r2SCAN+rVV10 gives the reaction O-Zr(NMe2)3* + H2O → O-Zr(NMe2)2(OH)* + HNMe2 (co-reactant's ligand exchange; following O-H* + Zr(NMe2)4 → O-Zr(NMe2)3* + HNMe2; the grafted Zr is bonded to one O and one OH of the surface) on hydroxylated α-cristobalite SiO2(101) with 4.9 single silanols per nm² (1.63 nm² surface cell) (remark: not checked against measurements; includes a rearrangement after desorption; other bonds change too; the starting surface has a lower form) a desorption energy E_des (gaseous product) of -0.08 eV.